With DFT-r2SCAN, we obtain for the (0 0 1) face of CdGa9Hg3Ir8Pd3 [Pmm2, No. 25] an E_surf of 0.36 J/m^2.